DFT results

* trigonal Rb2NbVBr6 (P-3m1): r2SCAN+rVV10 density 4.45 g/cm³, energy above competing phases 57 meV/atom, cohesive energy 3.68 eV/atom
* CaNi2Ge2 (I4/mmm): DFT (r2SCAN) density 6.15 g/cm³, energy above competing phases -43 meV/atom, cohesive energy 4.39 eV/atom, states at Fermi level 0.58 per eV per atom
* monoclinic LiSrNiF6 (C2/c): DFT (r2SCAN) density 3.79 g/cm³, energy above competing phases 16 meV/atom, cohesive energy 4.48 eV/atom
* CsRb(SCN)2 (Pmm2): DFT-PBEsol density 2.68 g/cm³
* Li2Mn(OH)6 (R3): r2SCAN+rVV10 density 2.74 g/cm³, energy above competing phases 45 meV/atom, cohesive energy 4.04 eV/atom
* tetragonal Ti2Co2GeSb (I-42d): DFT-PBE density 6.99 g/cm³, energy above competing phases 81 meV/atom, cohesive energy 5.06 eV/atom, states at Fermi level 1.48 per eV per atom
* hexagonal ScMoC2 (P6_3/mmc): DFT (r2SCAN) density 6.18 g/cm³, cohesive energy 6.68 eV/atom, states at Fermi level 0.70 per eV per atom
* orthorhombic Ca2Ni5O8 (Immm): r2SCAN+U density 5.33 g/cm³, energy above competing phases 266 meV/atom, states at Fermi level 0.43 per eV per atom
* tetragonal Rb9Mn2Se4Cl5 (I4/mmm): r2SCAN+rVV10 density 3.28 g/cm³, energy above competing phases 41 meV/atom, cohesive energy 3.33 eV/atom
* monoclinic Fe(OH)2 (Cc): r2SCAN+rVV10 density 3.82 g/cm³, energy above competing phases 100 meV/atom, cohesive energy 4.19 eV/atom [measured: Fe(OH)2 (P-3m1): cohesive energy 1918.9 kJ/mol (standard enthalpy of atomisation at 298 K); Fe(OH)2 (hexagonal, P-3m1): density 3.4 g/cm³ (298 K)]
* tetragonal Rb4Co3O8 (P-4): r2SCAN+U density 4.00 g/cm³, energy above competing phases 158 meV/atom
* LiMgVO4 (Cmcm): DFT (r2SCAN) density 3.24 g/cm³, energy above competing phases -5 meV/atom, cohesive energy 5.50 eV/atom
* rhombohedral Sr3V2O8 (R-3m): DFT (r2SCAN) density 4.48 g/cm³, energy above competing phases -90 meV/atom, cohesive energy 6.01 eV/atom
* triclinic MnTaO4 (P-1): r2SCAN+U+rVV10 density 7.58 g/cm³, energy above competing phases -13 meV/atom
* NaH2AsO4·H2O (P21/m): r2SCAN+rVV10 density 2.74 g/cm³, energy above competing phases -3 meV/atom, cohesive energy 3.88 eV/atom [measured: NaH2AsO4(H2O) (orthorhombic): density 2.535 g/cm³]
* hexagonal ZrIrP (P6_3mc): DFT (r2SCAN) density 10.34 g/cm³, energy above competing phases 122 meV/atom, cohesive energy 6.54 eV/atom, states at Fermi level 0.41 per eV per atom
* tetragonal Sr2NbMoO6 (I4/m): r2SCAN+U density 5.83 g/cm³, energy above competing phases -55 meV/atom
* monoclinic Na5BiO5 (C2/m): DFT (r2SCAN) density 4.44 g/cm³, energy above competing phases -23 meV/atom, cohesive energy 3.50 eV/atom
* tetragonal Ac2MgSb4 (P-4m2): r2SCAN+rVV10 density 6.99 g/cm³, energy above competing phases 10 meV/atom, cohesive energy 3.92 eV/atom, states at Fermi level 0.23 per eV per atom
* MgP2H4 (I-4m2): DFT (r2SCAN) density 1.06 g/cm³, energy above competing phases 20 meV/atom, cohesive energy 2.76 eV/atom
* SrFe2As2 (I4/mmm): DFT (r2SCAN) density 5.80 g/cm³, energy above competing phases -77 meV/atom, cohesive energy 4.02 eV/atom, states at Fermi level 0.08 per eV per atom [measured: density 6.098 g/cm³ (ThCr2Si2 type, single crystal, 250 K, single-crystal x-ray diffraction)]
* cubic Ba3Mg3Sb4 (I-43d): r2SCAN+rVV10 density 5.07 g/cm³, energy above competing phases 228 meV/atom, cohesive energy 3.16 eV/atom
* CrRuCl6 (R-3): r2SCAN+U density 3.25 g/cm³, energy above competing phases 0 meV/atom, states at Fermi level 0.16 per eV per atom
* 3R-CaSi2: DFT (r2SCAN) density 2.38 g/cm³, energy above competing phases -15 meV/atom, cohesive energy 4.24 eV/atom, states at Fermi level 0.22 per eV per atom [measured: CaSi2 (C12, R-3m): density 2.5 g/cm³]